DFT results

AlNbO4 in P2/c by WC → theoretical direct gap Eg,dir 3.322 eV